Simulation summary

LiSr2B5O10 (P21/m) by r2SCAN => energy above the convex hull 3 meV per atom, atomization energy per atom 6.43 eV atom⁻¹, theoretical density 3.42 g/cm^3